Crystal & Symmetry & System & Method & Remark & Result \\
\hline
Cs$_3$La$_3$Si$_2$I$_4$ & No. 9 & +0.5% biaxial strain in the (001) plane & PBE & - & average volume per atom 46.4 Å^3/atom \\
Pr6Mn23Bi & Fm-3m & - & PBE & - & unit cell dimension a 13.03 Å \\
WPt2Te6 & - & sheet & PBE & doubtful & vacuum work function 3.86 eV \\
WIrO$_6$ & No. 123 & +2.4% uniaxial strain along [001] & r2SCAN & - & unit cell dimension a 5.343 Å; length of lattice vector c 3.867 Å; density ρ 7.102 g/cm^3; mean nearest-neighbour distance 1.898 Å; shortest bond length from W to its first coordination sphere 1.884 Å; d$_{max}$ from W to its first coordination shell 1.933 Å \\